Simulation summary

thermal ALD of CoSi on Co/Si-terminated CoSi(100) from Co(acac)2, then SiHCl3, then H2, doses: 10 Pa for 2 s then 100 Pa for 10 s then 100 Pa for 10 s, with 5 s purges, acac: acetylacetonate by a mean-field microkinetic model on optB88-vdW//rev-vdW-DF2 (worse than guessing on published processes) (remark: this model missed its lab check; growth from the precursor alone may be false; the model has no sink for the precursor's carbon, so any that stays limits growth; some by-products' volatility is assumed; self-limited growth, off the film's composition, with solid C favoured) -> net Co growth per cycle (300 °C) 0.33 atoms/nm², net Si growth per cycle (300 °C) 0.095 atoms/nm²